First-principles data

RPBE//rev-vdW-DF2 predicts that Mo(N(CH3)2)4* ⟶ Mo(N(CH3)2)3* + N(CH3)2* over Mo(110) with preadsorbed Al at 14.3 atoms nm⁻² (slab cell with a surface area of 1.75 nm²) (remark: the path may rise further; only an estimate, as no saddle converged) has an activation energy (E_a) relative to the adsorbed reactant state of 1.16 eV and a saddle-point energy with respect to the gaseous reactant of 0.97 eV. DFT-r2SCAN gives an arsenic dopant on an oxygen site in monoclinic O2Zr in P2_1/c (O site in a shell of 3 Zr, mean radius 2.09 Å, charge states +7 and +6 with net moments of 0 μB and 1 μB respectively) (remark: it has rearranged away from the named sites; one charge is never the lowest (negative U); an unsure charge correction; the carrier changes its orbital on the way; the host also self-traps holes; such barriers missed their lab check, and real ones can be far lower) a height of the crossing point above the initial-state minimum in the configuration coordinate diagram, hole capture at q = +6 of 0.06 eV and a Marcus barrier for hole capture in charge state +6 of 0.04 eV. r2SCAN + Kubo-Greenwood on PBEsol geometries gives randomly placed interstitial F atoms in Al3Sc in Pm-3m (2.9 per 100 lattice sites, atoms at rest, averaged over directions) (remark: not checked against measurements; the interstitials may not be on their most stable site) a ρ_0 of 36.7 uOhm cm and a ρ_res/c (c = defect concentration) of 13 μΩ cm per % of sites. DFT-r2SCAN predicts that vacancy-mediated aluminum diffusion in Si2Ti in Cmcm (substituting for Si, with an Si vacancy partner, cell setting a < c < b, rich conditions bounded by the elemental phases or by spontaneous vacancy formation, other compounds neglected) (remark: this method missed its lab check; diffusion in real samples may be far faster) has an activation energy of diffusion with equilibrium vacancies, Ti-rich of 0.92 eV and an activation energy of diffusion with equilibrium vacancies, Si-rich of 1.63 eV. DFT-HSE06 gives a Si vacancy with added H near the interface of pseudomorphic Si0.5Ge0.5 on Si(001) (3.4 angstroms inside the silicon from interface 1) (remark: one site in one model) a spin-only total magnetic moment of the supercell, charge state +1 of 0.00 Bohr magnetons, a shortest interatomic distance from the H atom to a bonded neighbour, Si, charge state +1 of 1.486 Å and an intrinsic atomic orbital (IAO) partial charge of H in charge state +1 of -0.10 e. DFT-PBEsol predicts that rock salt Al0.75Sc0.25N with Be on 8.33% of the cation sites and O on 8.33% of the anion sites (stress-free, one quasi-random Al32Sc12Be4N44O4 cell) (remark: not checked against measurements) has a cell length a of 4.165 Å. r2SCAN on r2SCAN+rVV10 geometries gives a C atom (bonded to 3 H and Al; C-Al 1.95 Å) of intact adsorbed AlMe3 on bare monoclinic HfO2(001) (coverage 0.95 per nm²) (remark: the surface is metastable, as it has a lower form; at best metastable, as a reacted form is lower) a Bader effective charge of carbon in the ground state of -0.70 e, a QTAIM charge of C in the presence of the core hole, including the hole's charge of -1.36 e and a change in adsorbate Bader electron population from the ground state to the core-hole state (overestimates electron transfer) of 0.11. dielectric-dependent r2SCAN hybrid on r2SCAN geometries gives interstitial Zn at the Al core of the 30° Shockley partial in AlP in F-43m (Burgers vector 1/6⟨112⟩, line along ⟨110⟩, glide plane (111), core structure: glide set, with its core atoms paired along the line, one defect per 15.5 Å of line) (remark: the same calculation in r2SCAN missed its lab check in Si; includes the potential of a charged line, which depends on the cell) a defect–dislocation binding energy for q = +2, positive for attraction of 1.15 eV.